Computed values

triclinic Cd5STeSe3 [P1, no. 1]
functional: r2SCAN meta-GGA
directional harmonic mean hole mass ⟨1/mh*⟩⁻¹: 0.272 m_0
highest Gamma-point phonon wavenumber of the calculated cell: 260.4 cm^-1
ΔH_mix relative to Cd5STe4 (I-4) and Cd5SSe4 (I-4): 4.742 meV/atom

monoclinic As2OSe2 [C2/m, no. 12]
functional: HSE06+D3(BJ)
remark: doubtful
directional harmonic mean hole mass ⟨1/mh*⟩⁻¹: 0.548 m_0

tetragonal La3O4At [P4/mmm, no. 123]
functional: r2SCAN+D3(BJ)-ATM
remark: doubtful
directional harmonic mean hole mass ⟨1/mh*⟩⁻¹: 2.218 m_0

MgHg3TeSe3 [Cm]
functional: r2SCAN meta-GGA
remark: doubtful: the gap is so narrow that the bands may be inverted
directional harmonic mean hole mass ⟨1/mh*⟩⁻¹: 0.109 m_0

tetragonal Cs3AuBr2 (cesium gold bromide) [I4/mmm, no. 139]
functional: N12
directional harmonic mean hole mass ⟨1/mh*⟩⁻¹: 1.006 m_0
C11: 15.30 GPa
C12: 8.94 GPa
C13: 3.26 GPa
C33: 21.55 GPa

tetragonal KHI2 [I4/mcm, no. 140]
functional: DFT (PBEsol)
directional harmonic mean hole mass ⟨1/mh*⟩⁻¹: 0.697 m_0
modulus of rigidity (Hill average): 5.69 GPa
VRH-averaged elastic modulus E: 14.51 GPa
C11: 22.21 GPa
C12: 11.63 GPa

tetragonal Na3AuI2 (sodium gold iodide) [I4/mmm, no. 139]
functional: r2SCAN meta-GGA
directional harmonic mean hole mass ⟨1/mh*⟩⁻¹: 1.310 m_0

tetragonal Na2RbBN2 [I4/mmm, no. 139]
functional: DFT (PBEsol)
directional harmonic mean hole mass ⟨1/mh*⟩⁻¹: 2.234 m_0
modulus of rigidity (Hill average): 16.16 GPa
VRH-averaged elastic modulus E: 43.29 GPa
C11: 79.62 GPa
C12: 22.63 GPa